Calculated properties

According to RPBE, diffusion of Mo along the (11-22)[1-100] symmetric tilt GB in hcp Ru (remark: the same calculation in r2SCAN missed its lab check) has an energy of the substitutional Mo above the most stable state of Mo there of 0.00 eV and an energy of the pair of substitutional Mo and a vacancy on Ru sites above the most stable state of Mo there of 2.10 eV.